PBE gives the Σ3(111) GB in Nb with co-segregated C and Re a segregation energy of -0.230 eV per solute, an embrittling potency of -0.367 eV per solute and a boundary expansion of 0.670 Å.
r2SCAN meta-GGA gives tetragonal Pa8ThLa(001) surface [#129] a work function of 2.65 eV.
r2SCAN meta-GGA gives CsBaBiF6 [P21/m] a volume of 19.9 Å³/atom.
DFT (PBE) gives the −0.5%-strained surface terminated by HS–Si–Si(O)(O)–CH3 dimers a strain and crowding energy of 0.85 eV per dimer and an ionisation energy of 4.32 eV.
r2SCAN meta-GGA predicts that cubic In7Rh3 [#229] has a net magnetic moment of 0.00 μB/atom.
HSE (33% exact exchange) defect energies in mass action gives CuI:S ([S] = 10^15.1 cm⁻³, growth temperature 200 °C, anion share 0.86) a log10 of the holes per cm³ of 20.27, a log10 of the solubility per cm³ of 14.67 and a supersaturation of 0.0408 eV.
r2SCAN meta-GGA gives perovskite MgKF3(211) surface [#221] a surface energy of 0.88 J/m2.
HSE06 hybrid DFT predicts that cubic ordered Mg0.25Cd0.75Te [#215] has a calculated least direct gap of 2.01 eV.